{"compound": "Pt2Au", "space_group": "I4/mmm", "system": "(100) surface, 4.2 Å film", "method": "v2-sregTM", "density of states within about 0.2 eV of the Fermi level [states/eV per atom]": 1.551}